DFT results

bare molybdenum(110) versus amorphous SiO2, OH coverage 4.1 nm⁻², initial uptake of MoCl5 after the inhibitor C6H6 (100 Pa; a layer with a one-molecule gap in each cell wherever it stays), precursor partial pressure 10 Pa | transition-state theory on r2SCAN+rVV10 (no better than guessing on published processes) (remark: this method missed its lab check on sticking probabilities; first steps on ideal surfaces, not a film's selectivity; one patch of a glass that a learned potential made; the slab has a lower form; this approach missed its lab check on selectivity; uptake on Mo(110) may be too high; uptake on SiO2 may be too low) | log10 of the uptake rate on Mo(110) over that on SiO2 (250 °C): 1.0 | log10 of the uptake rate on Mo(110) over that on SiO2 (400 °C): 1.8 | log10 of the uptake rate on Mo(110) over that on SiO2 (550 °C): 2.2